{"compound": "single hydrogen atom at an oxygen vacancy site in amorphous In-Si-Zn oxide, cation ratio In:Si:Zn = 3:1:2", "system": "charge +1, with H bonded to Zn at 1.62 Å, Zn at 2.20 Å, In at 2.34 Å, and 2.75 Å from the nearest O", "method": "r2SCAN", "remark": "a learned potential made the glass; this method's wavenumbers just missed their lab check", "highest harmonic wavenumber of H [cm-1]": 1442, "Bader charge of H [e]": -0.44}
{"compound": "single hydrogen atom at an oxygen vacancy site in amorphous In-Ga-Sn oxide, cation ratio In:Ga:Sn = 4:1:1", "system": "charge +1, with H bonded to In at 1.91 Å, In at 1.99 Å, and 2.48 Å from the nearest O", "method": "r2SCAN", "remark": "a learned potential made the glass; this method's wavenumbers just missed their lab check", "highest harmonic wavenumber of H [cm-1]": 1214, "Bader charge of H [e]": -0.43}
{"compound": "H_O in a-InSnO (In:Sn = 5:1)", "system": "charge -1, with H bonded to In at 1.91 Å, In at 1.96 Å, and 2.56 Å from the nearest O", "method": "r2SCAN", "remark": "a learned potential made the glass; this method's wavenumbers just missed their lab check", "highest harmonic wavenumber of H [cm-1]": 1446, "Bader charge of H [e]": -0.50}
{"compound": "hydrogen interstitial defect in amorphous Ga-Sn-Zn oxide of metal composition Ga:Sn:Zn = 1:2:4", "system": "charge -1, with H bonded to Sn at 1.72 Å, and 2.31 Å from the nearest O", "method": "r2SCAN", "remark": "a learned potential made the glass; this method's wavenumbers just missed their lab check", "highest harmonic wavenumber of H [cm-1]": 1847, "Bader charge of H [e]": -0.34}
{"compound": "an O vacancy holding one H in amorphous In-Mg-Zn oxide (In:Mg:Zn = 3:1:2)", "system": "charge -1, with H bonded to Zn at 1.62 Å, Mg at 2.10 Å, and 2.53 Å from the nearest O", "method": "r2SCAN", "remark": "a learned potential made the glass; this method's wavenumbers just missed their lab check", "highest harmonic wavenumber of H [cm-1]": 1599, "Bader charge of H [e]": -0.53}
{"compound": "single hydrogen atom at an oxygen vacancy site in amorphous In-Al-Zn oxide, cation ratio In:Al:Zn = 3:1:2", "system": "charge -1, with H bonded to Zn at 1.78 Å, In at 1.85 Å, In at 2.44 Å, and 2.64 Å from the nearest O", "method": "r2SCAN", "remark": "a learned potential made the glass; this method's wavenumbers just missed their lab check", "highest harmonic wavenumber of H [cm-1]": 1388, "Bader charge of H [e]": -0.49}
{"compound": "interstitial H in amorphous In2O3 (in cells of 150 atoms)", "system": "charge -1, with H bonded to In at 1.82 Å, In at 1.90 Å, and 2.40 Å from the nearest O", "method": "r2SCAN", "remark": "a learned potential made the glass; this method's wavenumbers just missed their lab check", "highest harmonic wavenumber of H [cm-1]": 1575, "Bader charge of H [e]": -0.40}
{"compound": "interstitial H in non-crystalline In-Sn oxide of metal ratio In:Sn = 9:1", "system": "charge -1, with H bonded to In at 1.91 Å, In at 2.13 Å, and 2.76 Å from the nearest O", "method": "r2SCAN", "remark": "a learned potential made the glass; this method's wavenumbers just missed their lab check", "highest harmonic wavenumber of H [cm-1]": 1199, "Bader charge of H [e]": -0.47}
{"compound": "interstitial H in amorphous In-Ga-Mg oxide (In:Ga:Mg = 1:1:1)", "system": "charge -1, with H bonded to Mg at 1.91 Å, Mg at 1.92 Å, and 2.68 Å from the nearest O", "method": "r2SCAN", "remark": "a learned potential made the glass; this method's wavenumbers just missed their lab check", "highest harmonic wavenumber of H [cm-1]": 1131, "Bader charge of H [e]": -0.76}
{"compound": "interstitial H in amorphous SnO2", "system": "charge -1, with H bonded to Sn at 1.72 Å, and 2.40 Å from the nearest O", "method": "r2SCAN", "remark": "a learned potential made the glass; this method's wavenumbers just missed their lab check", "highest harmonic wavenumber of H [cm-1]": 1896, "Bader charge of H [e]": -0.34}
{"compound": "hydrogen interstitial defect in amorphous In-Sn-Zn oxide of metal composition In:Sn:Zn = 3:1:2", "system": "charge -1, with H bonded to Sn at 1.80 Å, Zn at 2.00 Å, and 2.46 Å from the nearest O", "method": "r2SCAN", "remark": "a learned potential made the glass; this method's wavenumbers just missed their lab check", "highest harmonic wavenumber of H [cm-1]": 1580, "Bader charge of H [e]": -0.44}
{"compound": "interstitial H in amorphous In-Si oxide (In:Si = 14:1)", "system": "charge -1, with H bonded to In at 1.87 Å, In at 2.08 Å, In at 2.44 Å, and 2.30 Å from the nearest O", "method": "r2SCAN", "remark": "a learned potential made the glass; this method's wavenumbers just missed their lab check", "highest harmonic wavenumber of H [cm-1]": 1478, "Bader charge of H [e]": -0.48}